First-principles data

When As$_{4}$CdGe$_{2}$Zn [I-4, No. 82] (no spin) is calculated with hybrid DFT (HSE06), the calculated band gap is 0.7 eV.

When TlInCl2 [P213] is calculated with r2SCAN+rVV10, the calculated band gap is 1.9 eV.

We ran hybrid DFT (HSE06) on C$_{3}$In$_{2}$N$_{6}$ [C2, No. 5] and found that its calculated band gap is 2.1 eV.

We ran r2SCAN+rVV10 on Be2HfZrTe2 [Amm2, no. 38] and found that its calculated band gap is 0.0 eV.